Computed values

Task: estimate the r2SCAN meta-GGA result for La13Zn2 (P-1).
Answer: elastic constant (C11) 44.1 GPa, elastic constant (C12) 12.0 GPa, elastic constant (C13) 13.0 GPa, elastic constant (C22) 46.5 GPa, elastic constant (C23) 19.7 GPa and elastic constant (C33) 39.5 GPa

Task: estimate the r2SCAN meta-GGA result for InN2PTi4 (P-6m2).
Answer: elastic constant (C11) 306 GPa, elastic constant (C12) 93.0 GPa, elastic constant (C13) 105 GPa, elastic constant (C33) 325 GPa and elastic constant (C44) 128 GPa

Task: estimate the r2SCAN meta-GGA result for Ge4Pd3PtSr2 (P-4m2).
Answer: elastic constant (C11) 146 GPa, elastic constant (C12) 52.5 GPa, elastic constant (C13) 82.8 GPa, elastic constant (C33) 134 GPa, elastic constant (C44) 43.2 GPa and elastic constant (C66) 17.4 GPa

Q: What does r2SCAN meta-GGA give for CuGd2KS4 (Cmcm)?
A: The elastic constant (C44) is 25.5 GPa, the elastic constant (C55) is 31.5 GPa and the elastic constant (C66) is 42.3 GPa.

Task: estimate the r2SCAN meta-GGA result for LaY5In6 (Immm).
Answer: elastic constant (C11) 108 GPa, elastic constant (C12) 53.7 GPa, elastic constant (C13) 16.6 GPa, elastic constant (C22) 70.2 GPa, elastic constant (C23) 53.2 GPa and elastic constant (C33) 107 GPa

Task: estimate the r2SCAN meta-GGA result for RhRuTi2 (P4/mmm).
Answer: elastic constant (C11) 323 GPa, elastic constant (C12) 167 GPa, elastic constant (C13) 168 GPa, elastic constant (C33) 316 GPa, elastic constant (C44) 79.5 GPa and elastic constant (C66) 94.1 GPa

Task: estimate the r2SCAN meta-GGA result for Ti2V3Mn (R-3m).
Answer: elastic constant (C11) 251 GPa, elastic constant (C12) 140 GPa, elastic constant (C13) 134 GPa, elastic constant (C33) 286 GPa, elastic constant (C44) 50.3 GPa and elastic constant (C14) 10.8 GPa

Q: What does r2SCAN meta-GGA give for N2O11Sr2Ti6 (Cm)?
A: The elastic constant (C11) is 181 GPa, the elastic constant (C12) is 113 GPa, the elastic constant (C13) is 86.5 GPa, the elastic constant (C22) is 306 GPa, the elastic constant (C23) is 108 GPa and the elastic constant (C33) is 246 GPa.

Task: estimate the r2SCAN meta-GGA result for F6HfK2 (C2/c).
Answer: elastic constant (C46) -6.8 GPa

Q: What does r2SCAN+U give for Zn2FeSbO6 (R3)?
A: The elastic constant (C15) is 3.0 GPa.

Q: What does r2SCAN meta-GGA give for SbTmZr (I4/mmm)?
A: The elastic constant (C11) is 118 GPa, the elastic constant (C12) is 69.9 GPa, the elastic constant (C13) is 51.8 GPa, the elastic constant (C33) is 170 GPa, the elastic constant (C44) is 43.4 GPa and the elastic constant (C66) is 64.0 GPa.

Task: estimate the r2SCAN meta-GGA result for HfO9Se3 (Cc).
Answer: elastic constant (C11) 96.9 GPa, elastic constant (C12) 39.0 GPa, elastic constant (C13) 51.2 GPa, elastic constant (C22) 65.8 GPa, elastic constant (C23) 28.3 GPa and elastic constant (C33) 64.6 GPa

Q: What does r2SCAN meta-GGA give for Cr3Mn (P4/mmm)?
A: The elastic constant (C11) is 203 GPa, the elastic constant (C12) is -1.1 GPa, the elastic constant (C13) is 1.4 GPa, the elastic constant (C33) is 147 GPa, the elastic constant (C44) is 99.7 GPa and the elastic constant (C66) is 100 GPa.

Task: estimate the r2SCAN+rVV10 result for KZnInCl4 (P21/m).
Answer: elastic constant (C44) 6.2 GPa, elastic constant (C55) 9.9 GPa, elastic constant (C66) 1.0 GPa, elastic constant (C15) -7.2 GPa, elastic constant (C25) 0.6 GPa and elastic constant (C35) 3.0 GPa

Task: estimate the r2SCAN meta-GGA result for Al12Ca2Pd7 (P-6).
Answer: elastic constant (C11) 147 GPa, elastic constant (C12) 100 GPa, elastic constant (C13) 80.3 GPa, elastic constant (C33) 192 GPa and elastic constant (C44) 46.1 GPa

Task: estimate the r2SCAN+rVV10 result for C25H32N2O7 (P1).
Answer: elastic constant (C11) 17.8 GPa, elastic constant (C12) 6.9 GPa, elastic constant (C13) 6.4 GPa, elastic constant (C22) 24.5 GPa, elastic constant (C23) 5.1 GPa and elastic constant (C33) 22.1 GPa

Q: What does r2SCAN+rVV10 give for Au2Ba2Bi3 (C2/m)?
A: The elastic constant (C11) is 85.0 GPa, the elastic constant (C12) is 37.1 GPa, the elastic constant (C13) is 34.3 GPa, the elastic constant (C22) is 67.9 GPa, the elastic constant (C23) is 38.2 GPa and the elastic constant (C33) is 81.6 GPa.

Q: What does r2SCAN+rVV10 give for Ag2SbTe5 (P-1)?
A: The elastic constant (C11) is 105 GPa, the elastic constant (C12) is 32.3 GPa, the elastic constant (C13) is 32.0 GPa, the elastic constant (C22) is 104 GPa, the elastic constant (C23) is 27.5 GPa and the elastic constant (C33) is 107 GPa.

Task: estimate the r2SCAN meta-GGA result for C3Ca2Mn2 (C2/m).
Answer: elastic constant (C44) 20.7 GPa, elastic constant (C55) 64.3 GPa, elastic constant (C66) 63.7 GPa, elastic constant (C15) -17.7 GPa, elastic constant (C25) 8.5 GPa and elastic constant (C35) -8.1 GPa

Q: What does r2SCAN meta-GGA give for Eu3Y(PO4)4 (Cm)?
A: The elastic constant (C11) is 251 GPa, the elastic constant (C12) is 51.0 GPa, the elastic constant (C13) is 126 GPa, the elastic constant (C22) is 243 GPa, the elastic constant (C23) is 59.7 GPa and the elastic constant (C33) is 264 GPa.

Q: What does r2SCAN+rVV10 give for Sr3PdAs4 (Immm)?
A: The elastic constant (C11) is 87.1 GPa, the elastic constant (C12) is 27.4 GPa, the elastic constant (C13) is 29.0 GPa, the elastic constant (C22) is 117 GPa, the elastic constant (C23) is 48.3 GPa and the elastic constant (C33) is 93.8 GPa.

Task: estimate the r2SCAN meta-GGA result for NbNiRhIr (Pmmm).
Answer: elastic constant (C11) 419 GPa, elastic constant (C12) 198 GPa, elastic constant (C13) 222 GPa, elastic constant (C22) 404 GPa, elastic constant (C23) 185 GPa and elastic constant (C33) 420 GPa

Q: What does r2SCAN meta-GGA give for Sc7Y (Immm)?
A: The elastic constant (C44) is 37.7 GPa, the elastic constant (C55) is 26.3 GPa and the elastic constant (C66) is 25.0 GPa.

Task: estimate the r2SCAN+rVV10 result for CsDyS2 (R-3m).
Answer: elastic constant (C11) 89.9 GPa, elastic constant (C12) 24.5 GPa, elastic constant (C13) 27.5 GPa, elastic constant (C33) 96.8 GPa, elastic constant (C44) 28.6 GPa and elastic constant (C14) 11.0 GPa

Q: What does r2SCAN meta-GGA give for Pt8Sn (I4/mmm)?
A: The elastic constant (C11) is 343 GPa, the elastic constant (C12) is 189 GPa, the elastic constant (C13) is 224 GPa, the elastic constant (C33) is 304 GPa, the elastic constant (C44) is 71.5 GPa and the elastic constant (C66) is 38.9 GPa.

Q: What does r2SCAN meta-GGA give for AlF6Pd (P-1)?
A: The elastic constant (C11) is 96.6 GPa, the elastic constant (C12) is -3.0 GPa, the elastic constant (C13) is 40.5 GPa, the elastic constant (C22) is 89.2 GPa, the elastic constant (C23) is 43.1 GPa and the elastic constant (C33) is 122 GPa.

Q: What does r2SCAN meta-GGA give for AgBi2S5Sc (Cmc2_1)?
A: The elastic constant (C44) is 16.5 GPa, the elastic constant (C55) is 6.3 GPa and the elastic constant (C66) is 24.7 GPa.

Task: estimate the r2SCAN+rVV10 result for ordered AgIn0.5Ga0.5TeSe (C2).
Answer: elastic constant (C46) 0.0 GPa

Q: What does r2SCAN meta-GGA give for Li4As2O7 (P-1)?
A: The elastic constant (C24) is 14.2 GPa, the elastic constant (C25) is -0.2 GPa, the elastic constant (C26) is -1.7 GPa, the elastic constant (C34) is -8.8 GPa, the elastic constant (C35) is -3.9 GPa and the elastic constant (C36) is -5.0 GPa.

Q: What does r2SCAN meta-GGA give for GeS2TeY4 (P2/m)?
A: The elastic constant (C44) is 61.9 GPa, the elastic constant (C55) is 62.6 GPa, the elastic constant (C66) is 52.2 GPa, the elastic constant (C15) is -19.6 GPa, the elastic constant (C25) is 19.2 GPa and the elastic constant (C35) is 4.6 GPa.

Task: estimate the r2SCAN+rVV10 result for C16H12O2 (P21).
Answer: elastic constant (C46) 0.6 GPa

Task: estimate the r2SCAN meta-GGA result for Ga4La2PdRh3 (P-4m2).
Answer: elastic constant (C11) 151 GPa, elastic constant (C12) 101 GPa, elastic constant (C13) 109 GPa, elastic constant (C33) 159 GPa, elastic constant (C44) 35.0 GPa and elastic constant (C66) 22.4 GPa